an interstitial O2 molecule in amorphous In-Ga-Zn oxide (In:Ga:Zn = 10:1:1), mean over sites beside voids, Fermi level at the conduction band minimum, against O2 gas by HSE06 (relaxed in HSE06) (remark: a learned potential made the glass; not checked against measurements, and a related check on crystals missed; without dispersion) => charged-state formation energy (q = 0) 1.22 eV, charged-state formation energy (q = -1) 0.86 eV, charged-state formation energy (q = -2) 0.43 eV
Al(N(CH3)2) adsorbate on NiAl(110) with mixed Al/Ni termination by optB88-vdW//rev-vdW-DF2 (remark: the same calculation in rev-vdW-DF2 missed its lab check) => energy of formation from Al(s), CH4(g), NH3(g) and H2(g) 0.50 eV
RuO3(OH) adsorbed on Ru(0001) by optB88-vdW//rev-vdW-DF2 (remark: the same calculation in rev-vdW-DF2 missed its lab check; some starts fell apart, so it may be short-lived) => energy of formation from Ru(s), H2O(g) and H2(g) 0.72 eV
(N2)_i in a-InGaO (In:Ga = 1:2), site next to a void, relaxing at q = 0 to an N2 molecule with one N–In bond of 2.56 Å and no metal bond on the other N, Fermi level at the CBM, referenced to gas-phase N2 by DD-PBE0 (remark: a learned potential made the glass; not checked against measurements; without dispersion; one site in one model) => charged-state formation energy (q = 0) 1.87 eV
Hf(N(CH3)2)Cp adsorbed on Si-terminated HfSi(210) (axes b < c < a) by r2SCAN+rVV10//rev-vdW-DF2 (remark: the same calculation in rev-vdW-DF2 missed its lab check) => energy of formation from Hf(s), CH4(g), NH3(g) and H2(g) 5.08 eV
Ti(NH3)CpCl3 adsorbed on N/Ti-terminated TiN(100) by r2SCAN+rVV10//rev-vdW-DF2 (remark: the same calculation in rev-vdW-DF2 missed its lab check) => formation energy with Ti(s), CH4(g), HCl(g), NH3(g) and H2(g) as reference species -2.02 eV
C2H5 adsorbed on the Mo (321) facet by optB88-vdW//rev-vdW-DF2 (remark: the same calculation in rev-vdW-DF2 missed its lab check) => E_form using CH4 gas and H2 gas as references 0.22 eV
+2 charge state of the peroxide created when holes self-trap in amorphous 3:2:1 In-Ga-Zn oxide, on atoms within a few Å of an O site at the VBM, initial O–In bond lengths 2.01, 2.04 and 2.11 Å, EF at the CBM, relative to the pristine film by HISS (remark: a learned potential made the glass; not checked against measurements, and a related check on crystals missed; one site in one model) => charged-state formation energy (q = +2) 3.71 eV
an interstitial N2 molecule in amorphous In-Ga-Zn oxide (In:Ga:Zn = 1:1:2), at a site beside a void where it rests at charge 0 as an N2 molecule, with N bonded to no metal, and N bonded to Zn at 2.49 Å, Fermi level at the conduction band minimum, against N2 gas by r2SCAN (remark: a learned potential made the glass; not checked against measurements; without dispersion; one site in one model) => charged-state formation energy (q = 0) 1.68 eV
one added water molecule (whole or as two hydroxyls) in amorphous In-Zn oxide (In:Zn = 5:1), at a site beside a void where it rests at charge 0 as two hydroxyls, with O bonded to In at 2.14 Å, In at 2.16 Å, and O bonded to In at 2.29 Å, In at 2.29 Å, In at 2.34 Å, Fermi level at the conduction band minimum, against water vapour by HISS (remark: a learned potential made the glass; not checked against measurements, and a related check on crystals missed; without dispersion; one site in one model; includes a lasting rearrangement of the glass) => charged-state formation energy (q = 0) -1.09 eV
nitrogen substituting for oxygen in amorphous indium gallium zinc oxide (In:Ga:Zn = 1:2:1), fourfold oxygen site, bonds before substitution 1.84 and 1.93 Å to Ga, 2.10 Å to In and 2.30 Å to Zn, εF at the CBM, ½N2 and ½O2 as references by r2SCAN (remark: a learned potential made the glass; not checked against measurements, and a related check on crystals missed; one site in one model) => charged-state formation energy (q = +1) 5.10 eV, charged-state formation energy (q = -1) 3.32 eV
cyclo[C(CH2CH3)(SiH)CHCHCHCH](ads) on NiSi(111), Ni/Si-terminated by optB88-vdW//rev-vdW-DF2 (remark: the same calculation in rev-vdW-DF2 missed its lab check; the surface itself rearranges) => E_form (ref. CH4(g), SiH4(g), H2(g)) 5.21 eV
chlorine substituting for oxygen in amorphous indium gallium zinc oxide (In:Ga:Zn = 2:1:1), mean over sites, EF = E_CBM, vs. ½Cl2 and ½O2 by r2SCAN (remark: a learned potential made the glass; not checked against measurements; some of its traps are shallow in r2SCAN, and may ionise in a larger cell) => charged-state formation energy (q = -1) 3.04 eV
O2_i molecule in a-In-Ga-Zn-O at an In:Ga:Zn atomic ratio of 1:4:1, at a site next to a void, relaxing in charge state 0 to triplet O2 with one O not bonded to any metal and the other bonded to In at 2.62 Å, Fermi level at the CBM, relative to O2 gas by HSE06 (relaxed in HSE06) (remark: a learned potential made the glass; not checked against measurements, and a related check on crystals missed; without dispersion; one site in one model) => charged-state formation energy (q = -1) 0.40 eV, charged-state formation energy (q = -2) -0.47 eV
Cp adsorbed on Si-terminated Mo3Si(110) by rev-vdW-DF2 (remark: this method missed its lab check) => E_form using CH4 gas and H2 gas as references 5.17 eV
CH3C(N)N adsorbed on the Co (0001) facet by r2SCAN+rVV10//rev-vdW-DF2 (remark: the same calculation in rev-vdW-DF2 missed its lab check) => E_form (ref. CH4(g), NH3(g), H2(g)) 2.71 eV
Pt(cod) adsorbed on Pt(111), cod: 1,5-cyclooctadiene by r2SCAN+rVV10//rev-vdW-DF2 (remark: the same calculation in rev-vdW-DF2 missed its lab check) => energy of formation from Pt(s), CH4(g) and H2(g) 6.68 eV
Co(cyclo[CCHCHCHCH])Cp adsorbed on Co/Si-terminated CoSi(100) by rev-vdW-DF2 (remark: this method missed its lab check) => energy of formation from Co(s), CH4(g) and H2(g) 9.91 eV
SiH3 on Si-terminated CoSi2(111) with a preadsorbed CO density of 3.6 × 10¹⁴ cm⁻², 1.12 nm² surface supercell by rev-vdW-DF2 (remark: this method missed its lab check on clean surfaces) => E_form using SiH4 gas and H2 gas as references -0.58 eV, shift in adsorption energy vs. the clean surface (positive if weaker) 0.30 eV
CCCC surface species on an Al3Ta(110) slab with aluminum termination by r2SCAN+rVV10//rev-vdW-DF2 (remark: the same calculation in rev-vdW-DF2 missed its lab check) => E_form using CH4 gas and H2 gas as references 8.55 eV
CH2CHCC adsorbed on Mo/N-terminated β-Mo2N(001) by rev-vdW-DF2 (remark: this method missed its lab check; the program warned about an electronic state) => E_form using CH4 gas and H2 gas as references 3.69 eV
Al(dmap)(CH3) adsorbed on Al-terminated θ-CuAl2(001), dmap: 1-dimethylamino-2-propoxide by rev-vdW-DF2 (remark: this method missed its lab check) => formation energy with Al(s), CH4(g), H2O(g), NH3(g) and H2(g) as reference species 2.28 eV
self-trapped holes (a peroxide at charge +2) in amorphous In-Ga-Zn oxide (In:Ga:Zn = 3:1:2), on atoms within a few Å of an O site at the top of the valence band, originally bonded to Zn at 1.95 Å, Zn at 2.00 Å, In at 2.08 Å, Zn at 2.39 Å, Fermi level at the conduction band minimum, against the perfect film by r2SCAN (remark: a learned potential made the glass; not checked against measurements, and a related check on crystals missed; one site in one model) => charged-state formation energy (q = +2) 1.61 eV
F interstitial in amorphous In-Zn-O (In:Zn = 1:1), fluoride when the charge is -1, F bridging Zn, Zn and In at 2.04, 2.09 and 2.16 Å respectively, Fermi level at the CB minimum, μ_F taken from ½F2 by HISS (remark: a learned potential made the glass; not checked against measurements; one site in one model; includes a lasting rearrangement of the glass) => charged-state formation energy (q = -1) -3.68 eV